Compound, Case, Method, Remark, Ga 2p XPS binding energy shift vs. the mean over Ga atoms in the defect-free film [eV]
amorphous InGaZnO4 (a-InGaZnO4), "Ga atom (with a share of the trapped electrons; neighbours O at 1.88, 1.89 and 1.90 Å; nearest metal Ga at 2.60 Å; 1.56 Å from the defect) at an O vacancy (charge 0; the missing O was bonded to 2 Ga and 1 Zn; nearest metals Ga at 1.6 Å, Ga at 1.6 Å, Zn at 2.0 Å, Zn at 3.8 Å and In at 3.8 Å)", HSE06 ΔSCF on r²SCAN geometries, not checked against measurements; a learned potential made the glass, 0.10